1. MoW2ZrN2 in P4mm, (110) face, 6.4 Å slab: r²SCAN DOS within ~0.2 eV of E_F 0.648 states/eV per atom
2. GaCuV2 in P21/m, (010) face, 6.2 Å slab: r²SCAN+rVV10 DOS within ~0.2 eV of E_F 0.753 states/eV per atom
3. Sc4InSnC2 in P-6m2, (11-20) surface, 6.6 Å film: HSE (remark: doubtful) DOS within ~0.2 eV of E_F 0.184 states/eV per atom
4. In4ZnPd in P4/mmm, (101) face, 7.4 Å slab: HSE DOS within ~0.2 eV of E_F 0.424 states/eV per atom